First-principles data

* NbIr3In2 [P4/mmm]: r2SCAN meta-GGA plasma frequency 5.79 eV, rms Fermi velocity 6.45 ×10⁵ m/s, resistivity times mean free path 10.2 ×10⁻¹⁶ Ω m², lowest plasma frequency 5.65 eV, highest plasma frequency 6.06 eV, resistivity times mean free path along best axis 9.83 ×10⁻¹⁶ Ω m²
* Sr2RhPtSn4 [Amm2]: r2SCAN meta-GGA plasma frequency 4.28 eV, rms Fermi velocity 6.91 ×10⁵ m/s, resistivity times mean free path 19.2 ×10⁻¹⁶ Ω m², lowest plasma frequency 3.79 eV, highest plasma frequency 4.58 eV, resistivity times mean free path along best axis 16.8 ×10⁻¹⁶ Ω m²
* tetragonal WFe2Pt3 [P4/mmm]: r2SCAN meta-GGA plasma frequency 4.81 eV, rms Fermi velocity 5.21 ×10⁵ m/s, resistivity times mean free path 11.9 ×10⁻¹⁶ Ω m², lowest plasma frequency 2.18 eV, highest plasma frequency 5.69 eV, resistivity times mean free path along best axis 8.55 ×10⁻¹⁶ Ω m²
* orthorhombic Sr2AlSi3 [Imm2]: r2SCAN meta-GGA plasma frequency 3.92 eV, rms Fermi velocity 6.25 ×10⁵ m/s, resistivity times mean free path 20.8 ×10⁻¹⁶ Ω m², lowest plasma frequency 3.13 eV, highest plasma frequency 4.95 eV, resistivity times mean free path along best axis 13.2 ×10⁻¹⁶ Ω m²
* monoclinic Ba4NS [C2/m]: r2SCAN+rVV10 plasma frequency 1.83 eV, rms Fermi velocity 2.63 ×10⁵ m/s, resistivity times mean free path 42.3 ×10⁻¹⁶ Ω m², lowest plasma frequency 1.03 eV, highest plasma frequency 2.46 eV, resistivity times mean free path along best axis 24.1 ×10⁻¹⁶ Ω m²
* monoclinic Hf2Ni7 [C2/m]: r2SCAN meta-GGA plasma frequency 3.36 eV, rms Fermi velocity 2.63 ×10⁵ m/s, resistivity times mean free path 12.6 ×10⁻¹⁶ Ω m², lowest plasma frequency 3.30 eV, highest plasma frequency 3.48 eV, resistivity times mean free path along best axis 11.7 ×10⁻¹⁶ Ω m²
* orthorhombic Hf3Ga3Al2 [Cmcm]: r2SCAN meta-GGA plasma frequency 2.81 eV, rms Fermi velocity 4.34 ×10⁵ m/s, resistivity times mean free path 29.1 ×10⁻¹⁶ Ω m², lowest plasma frequency 2.55 eV, highest plasma frequency 3.03 eV, resistivity times mean free path along best axis 25.7 ×10⁻¹⁶ Ω m²
* monoclinic CaLa2Pd4Ga2 [C2/m]: r2SCAN meta-GGA plasma frequency 3.45 eV, rms Fermi velocity 4.02 ×10⁵ m/s, resistivity times mean free path 18.2 ×10⁻¹⁶ Ω m², lowest plasma frequency 2.60 eV, highest plasma frequency 4.39 eV, resistivity times mean free path along best axis 12.4 ×10⁻¹⁶ Ω m²